Calculated properties

crystal & space group & theory & result \\
\hline
Sc$_3$SiS$_2$ & No. 71 & r2SCAN & second-order elastic constant C$_{11}$ 170 GPa; second-order elastic constant C$_{12}$ 33.8 GPa; second-order elastic constant C$_{13}$ 72.2 GPa; second-order elastic constant C$_{22}$ 227 GPa; second-order elastic constant C$_{23}$ 32.3 GPa; second-order elastic constant C$_{33}$ 174 GPa \\
MgTaRuRh & No. 216 & r2SCAN & second-order elastic constant C$_{11}$ 375 GPa; second-order elastic constant C$_{12}$ 134 GPa; second-order elastic constant C$_{44}$ 107 GPa \\
BaCuCrF7 & Cc & r2SCAN+U & second-order elastic constant C$_{44}$ 37.6 GPa; second-order elastic constant C$_{55}$ 34.1 GPa; second-order elastic constant C$_{66}$ 27.5 GPa; second-order elastic constant C$_{15}$ 4.1 GPa; second-order elastic constant C$_{25}$ -0.1 GPa; second-order elastic constant C$_{35}$ 8.0 GPa \\
Rb6Si2O7 & P21/c & r2SCAN & second-order elastic constant C$_{44}$ 24.7 GPa; second-order elastic constant C$_{55}$ 18.9 GPa; second-order elastic constant C$_{66}$ 20.8 GPa; second-order elastic constant C$_{15}$ 1.5 GPa; second-order elastic constant C$_{25}$ 2.4 GPa; second-order elastic constant C$_{35}$ -2.2 GPa \\
Sc$_4$InSnN$_2$ & No. 187 & r2SCAN & second-order elastic constant C$_{11}$ 224 GPa; second-order elastic constant C$_{12}$ 64.7 GPa; second-order elastic constant C$_{13}$ 53.1 GPa; second-order elastic constant C$_{33}$ 227 GPa; second-order elastic constant C$_{44}$ 72.2 GPa \\
LaAl$_2$B$_{28}$ & No. 1 & r2SCAN & second-order elastic constant C$_{24}$ 13.8 GPa; second-order elastic constant C$_{25}$ -8.8 GPa; second-order elastic constant C$_{26}$ 23.4 GPa; second-order elastic constant C$_{34}$ 5.6 GPa; second-order elastic constant C$_{35}$ -17.2 GPa; second-order elastic constant C$_{36}$ -3.8 GPa \\
RbCu$_2$Br$_3$ & No. 63 & r2SCAN+rVV10 & second-order elastic constant C$_{11}$ 29.1 GPa; second-order elastic constant C$_{12}$ 13.6 GPa; second-order elastic constant C$_{13}$ 22.3 GPa; second-order elastic constant C$_{22}$ 20.0 GPa; second-order elastic constant C$_{23}$ 17.4 GPa; second-order elastic constant C$_{33}$ 45.3 GPa \\
CoCr$_2$TiO$_6$ & No. 146 & r2SCAN+U & second-order elastic constant C$_{11}$ 360 GPa; second-order elastic constant C$_{12}$ 163 GPa; second-order elastic constant C$_{13}$ 148 GPa; second-order elastic constant C$_{33}$ 311 GPa; second-order elastic constant C$_{44}$ 103 GPa; second-order elastic constant C$_{14}$ -1.1 GPa \\